Q: What does binary-encounter-Bethe (BEB) theory on Hartree-Fock orbitals with an ωB97M-V threshold give for gaseous MgH(OMe) (name: hydrido(methoxo)magnesium) (remark: this method missed its lab check)?
A: The maximum of the total ionization cross section σ$_{ion}$(E) for electron collisions is 8.14 Å².

Q: What does binary-encounter-Bethe (BEB) theory on Hartree-Fock orbitals with an ωB97M-V threshold give for gaseous InMe2(dmae) (name: (2-dimethylaminoethoxo)dimethylindium) (remark: this method missed its lab check)?
A: The maximum of the total ionization cross section σ$_{ion}$(E) for electron collisions is 23.5 Å².

Q: What does binary-encounter-Bethe (BEB) theory on Hartree-Fock orbitals with an ωB97M-V threshold give for gaseous VCpF (name: (cyclopentadienyl)fluorovanadium) (remark: not checked against measurements)?
A: The maximum of the total ionization cross section σ$_{ion}$(E) for electron collisions is 14.5 Å² and the position of the maximum in the electron ionisation cross-section is 83 eV.

Task: estimate the binary-encounter-Bethe (BEB) theory on G0W0 levels//ωB97X-D3(BJ) result for gaseous AlH2(NEtMe2) (name: (ethyldimethylamine)dihydridoaluminium) (remark: this method missed its lab check).
Answer: maximum of the total ionization cross section σ$_{ion}$(E) for electron collisions 18.7 Å²

Task: estimate the binary-encounter-Bethe (BEB) theory on G0W0 levels//ωB97X-D3(BJ) result for gaseous As(vinyl)2 (name: divinylarsenic) (remark: this method missed its lab check).
Answer: maximum of the total ionization cross section σ$_{ion}$(E) for electron collisions 14.9 Å²

Task: estimate the binary-encounter-Bethe (BEB) theory on Hartree-Fock orbitals with an ωB97M-V threshold result for gaseous AsHBr2 (name: dibromoarsine) (remark: this method missed its lab check).
Answer: maximum of the total ionization cross section σ$_{ion}$(E) for electron collisions 12.0 Å²

Q: What does binary-encounter-Bethe (BEB) theory on G0W0 levels//ωB97X-D3(BJ) give for gaseous AsBr2 (name: arsenic dibromide) (remark: this method missed its lab check)?
A: The maximum of the total ionization cross section σ$_{ion}$(E) for electron collisions is 12.8 Å².

Task: estimate the binary-encounter-Bethe (BEB) theory on G0W0 levels//ωB97X-D3(BJ) result for gaseous NbF2Cl (name: chlorodifluoroniobium) (remark: not checked against measurements).
Answer: maximum of the total ionization cross section σ$_{ion}$(E) for electron collisions 10.4 Å² and position of the maximum in the electron ionisation cross-section 84 eV

Q: What does binary-encounter-Bethe (BEB) theory on Hartree-Fock orbitals with an ωB97M-V threshold give for gaseous InCl3(NCMe) (name: (acetonitrile)trichloroindium) (remark: this method missed its lab check)?
A: The maximum of the total ionization cross section σ$_{ion}$(E) for electron collisions is 18.9 Å².

Q: What does binary-encounter-Bethe (BEB) theory on Hartree-Fock orbitals with an ωB97M-V threshold give for gaseous InCl2(OH2) (name: aquadichloroindium) (remark: this method missed its lab check)?
A: The maximum of the total ionization cross section σ$_{ion}$(E) for electron collisions is 12.2 Å².

Q: What does binary-encounter-Bethe (BEB) theory on G0W0 levels//ωB97X-D3(BJ) give for gaseous AlH2(SiMe3) (name: dihydrido(trimethylsilyl)aluminium) (remark: this method missed its lab check)?
A: The maximum of the total ionization cross section σ$_{ion}$(E) for electron collisions is 17.8 Å².

Task: estimate the binary-encounter-Bethe (BEB) theory on G0W0 levels//ωB97X-D3(BJ) result for gaseous EtOH (name: ethanol) (remark: this method missed its lab check).
Answer: maximum of the total ionization cross section σ$_{ion}$(E) for electron collisions 7.91 Å²

Q: What does binary-encounter-Bethe (BEB) theory on G0W0 levels//ωB97X-D3(BJ) give for gaseous MoCl3(NMe2) (name: trichloro(dimethylamido)molybdenum) (remark: not checked against measurements)?
A: The maximum of the total ionization cross section σ$_{ion}$(E) for electron collisions is 24.0 Å² and the position of the maximum in the electron ionisation cross-section is 70 eV.

Q: What does binary-encounter-Bethe (BEB) theory on G0W0 levels//ωB97X-D3(BJ) give for gaseous GeCl2(OiPr) (name: dichloro(isopropoxo)germanium) (remark: this method missed its lab check)?
A: The maximum of the total ionization cross section σ$_{ion}$(E) for electron collisions is 20.2 Å².

Task: estimate the binary-encounter-Bethe (BEB) theory on G0W0 levels//ωB97X-D3(BJ) result for gaseous ZnEt(NH2) (name: amido(ethyl)zinc) (remark: this method missed its lab check).
Answer: maximum of the total ionization cross section σ$_{ion}$(E) for electron collisions 11.9 Å²

Task: estimate the binary-encounter-Bethe (BEB) theory on Hartree-Fock orbitals with an ωB97M-V threshold result for gaseous SbCl2(NHtBu) (name: (tert-butylamido)dichloroantimony) (remark: this method missed its lab check).
Answer: maximum of the total ionization cross section σ$_{ion}$(E) for electron collisions 22.5 Å²